Calculations on a (110) film of La2AgCu (about 8 Å thick, with Au for the outermost Ag) with DFT (r2SCAN) (remark: doubtful) yield a DOS near EF (about ±0.2 eV) of 0.941 states/eV per atom.